DFT results

[DD-PBE0 on HSE06 geometries] α-Al2O3 (R-3c), C on O's site next to Mg on Al's site, charge -1, spin 1, about C1 symmetry, nucleus: Al with 5 O at 1.87 to 2.01 Å and 1 C at 1.90 Å, 1.9 Å from the atom with the most spin (remark: the isotropic part lacks core polarization): isotropic ²⁷Al hyperfine coupling a = -27.4 MHz, axial ²⁷Al hyperfine coupling b (A∥ = a + 2b) = 1.38 MHz
[r²SCAN on HSE06 geometries] w-AlN, complex of a vacant Al site and Hf incorporated on the Al sublattice (VAl–HfAl), charge +1, spin 3/2, about Cs symmetry, nucleus: Al with 4 N at 1.85 to 1.89 Å, 3.82 Å from the atom with the most spin, mean of 2 alike (remark: the ground state is unsure; the isotropic part lacks core polarization): isotropic ²⁷Al hyperfine coupling a = -8.76 MHz, axial ²⁷Al hyperfine coupling b (A∥ = a + 2b) = 0.40 MHz